## clean TiN(100) surface, reaction H2 → H* + H* (with one H going to the surface's N), 1.16 nm² surface unit cell
r²SCAN+rVV10 results
Bader partial charge on the reacting Ti atom in the transition-state structure: 1.86 e
Bader partial charge on the reacting N atom in the transition-state structure: -1.73 e